Task: estimate the TM result for tetragonal InBSb2 [P-4m2] (uniaxially strained by +1% along [100]).
Answer: atomic volume 25 Å³/atom